Computed values

PdNb2Se6 in C2/m, neutral Se vacancy (site 3 of 3), 27-atom cell, from the pure elements
functional: rVV10
defect formation energy: 1.61 eV

(10-10)-oriented Sc3Zn4Si2 surface in P-62m, film thickness 16.7 Å
functional: DFT-r2SCAN
mean distance to the nearest neighbour: 2.599 Å
distance between the film's outermost nuclei: 15.78 Å
shortest distance between two atoms: 2.494 Å

A15 Cr, Ti_Cr defect (14-fold site), substituted fraction x = 1/32
functional: DFT-PBEsol
substitution energy: 0.18 eV

Sc3Ru2Al in P4/mmm
functional: optB88-vdW
density of states within about 0.2 eV of the Fermi level: 0.514 states/eV per atom